Simulation summary

According to vdW-DF-cx, CuNiPd(110) in I4mm (3.7 Å thick) has a D(E) averaged from about 0.2 eV below to about 0.2 eV above E_F of 1.582 states/eV per atom, an electron spin polarization in an energy window around E_F of -72.44 % and a maximum local spin moment of 0.727 μB.